Computed values

* Rh (Fm-3m), freestanding NW (wire axis ∥ [100], D = 0.64 nm), 9-atom repeat unit: RPBE on rescaled r2SCAN geometries (remark: functionals differ widely on its moments) electronic density of states at the Fermi energy, N(EF) 2.64 states/(eV atom)
* CoSi2 (Fm-3m), freestanding NW (wire axis ∥ [110], D = 0.46 nm), Co2Si3 per period, 5 atoms in total: RPBE on rescaled r2SCAN geometries (remark: functionals differ widely on its moments) electronic density of states at the Fermi energy, N(EF) 0.542 states/(eV atom)
* CoSi (P2_13), freestanding NW (wire axis ∥ [110], D = 0.42 nm), Co4Si4 per period, 8 atoms in total: RPBE on rescaled r2SCAN geometries (remark: partly reconstructed from the ideal cut; another spin state competes) electronic DOS per atom at the Fermi energy (smearing applied, Fermi energy in the bandgap) 0.267 states/(eV atom)
* Ru (P6_3/mmc), freestanding 1.17-nm-thick (10-10)-oriented thin film, slab of 10 atomic layers cleaved to leave Ru 0.78 Å above the underlying plane on each face: DFT-r2SCAN (remark: magnetic here, unlike the bulk, perhaps spuriously; functionals differ widely on its moments) electronic density of states at the Fermi energy, N(EF) 0.943 states/(eV atom)
* Al (Fm-3m), freestanding 1.84-nm-thick (111)-oriented thin film, 8-atomic-layer-thick film: RPBE on rescaled r2SCAN geometries electronic density of states at the Fermi energy, N(EF) 0.408 states/(eV atom)
* TaN (P-6m2), freestanding 0.44-nm-thick (11-20)-oriented thin film, 3-atomic-layer-thick film: DFT-r2SCAN (remark: magnetic here, unlike the bulk, perhaps spuriously) electronic density of states at the Fermi energy, N(EF) 0.376 states/(eV atom)
* Ir (Fm-3m), freestanding 1.11-nm-thick (111)-oriented thin film, 5 layers of atoms, upper face decorated with ordered chlorine adatoms at an areal density of 7.8 nm⁻²: DFT-r2SCAN Fermi-level DOS normalized per conductor atom 1.11 states/(eV atom)
* WC (P-6m2), freestanding NW (wire axis ∥ [10-10], D = 0.46 nm), W4C4 per period, 8 atoms in total: PBEsol on rescaled r2SCAN geometries (remark: partly reconstructed from the ideal cut) electronic DOS per atom at the Fermi energy (smearing applied, Fermi energy in the bandgap) 0.0011 states/(eV atom)
* WSi2 (I4/mmm), freestanding NW (wire axis ∥ [001], D = 0.44 nm), W3Si6 per period, 9 atoms in total: RPBE on rescaled r2SCAN geometries (remark: partly reconstructed from the ideal cut) electronic density of states at the Fermi energy, N(EF) 0.339 states/(eV atom)
* Au (Fm-3m), free-standing 0.77 nm diameter [111] nanowire, 19 atoms per repeat: PBEsol + non-self-consistent spin-orbit coupling on rescaled r2SCAN geometries (remark: partly reconstructed from the ideal cut) electronic density of states at the Fermi energy, N(EF) 0.372 states/(eV atom)
* Cu (Fm-3m), freestanding 0.62-nm-thick (111)-oriented thin film, 3 layers of atoms, upper face decorated with ordered hydrogen adatoms at an areal density of 9 nm⁻²: DFT-r2SCAN Fermi-level DOS normalized per conductor atom 0.236 states/(eV atom)
* Ni2Si (Pnma), randomly distributed Si_Ni substitutional defects, 5% of Ni sites, equivalent to 3.1 per 100 total lattice sites: DFT-PBEsol electronic density of states at the Fermi energy, N(EF) 0.45 states/(eV atom)